First-principles data

* amorphous In-Ga-Zn oxide (In:Ga:Zn = 4:1:1), O atom (bonded to 1 In, 1 Ga and 2 Zn; 3.49 Å from the defect) at interstitial H (charge -1; as H on metal; nearest metals Zn at 1.7 Å, In at 2.3 Å, In at 2.4 Å, In at 2.5 Å and In at 3.0 Å): r2SCAN meta-GGA (remark: such values missed their lab check; a learned potential made the glass; usually not the lowest form at this charge; includes a lasting rearrangement of the glass) oxygen-17 quadrupolar coupling C_Q 1.68 MHz, asymmetry parameter η of the electric field gradient tensor 0.82
* indium mononitride, P substitutional on In (PIn), charge +2, no free-carrier scattering, 1e20 defects/cm³, averaged over directions: r²SCAN + T-matrix and Boltzmann transport (remark: this method missed its lab check on dopants that give free carriers; the defect's scattering is probably a little low) suppression of the phonon thermal conductivity at 300 K 53 %, defect-induced thermal resistivity at 300 K 9.7 m K/kW